Calculated properties

barium calcium tin oxide (BaCa₂Sn₃O₉) (space group P4/mmm) by PBE0@PBE => calculated minimum direct band gap 4.703 eV
Pt-Zn-Ga compound Pt₄Zn₃Ga₃ (space group P2/m), +1.6% biaxial strain in the (001) plane by GGA-PBE => longest center-to-vertex distance in the Pt coordination polyhedron 3.061 Å, ε_zz (z normal to the (001) plane) -1.814 %
scandium indium gallium oxide (ScInGa₂O₆) (space group R3), +1.5% biaxial strain in the (0001) plane, other dimensions held by GGA-PBEsol => strain energy E_s 6.416 meV/atom, mean in-plane stress σ_∥ (positive = tensile) 6.952 GPa
GeSi3 (space group Pmn21), -1.5% biaxial strain in the (001) plane by GFN1-xTB (tight binding) (remark: doubtful: the gap is so narrow that the bands may be inverted) => CBM effective mass 0.32 m₀